Q: What does PET-OMat-S (machine-learned potential) give for rutile VO2 (P42/mnm)?
A: The energy relative to the fluorite structure is -209.3 meV/atom.